{"formula": "triclinic C₄H₆N₄O₃Se₂", "sg": "P1̄", "case": "at 2 GPa", "xc": "DD-RSH-CAM", "calculated min. direct gap [eV]": 5.705}
{"formula": "triclinic H₂InCl₅", "sg": "P1", "case": "on the lattice of H2GaCl5", "xc": "RS-DDH", "calculated min. direct gap [eV]": 6.853}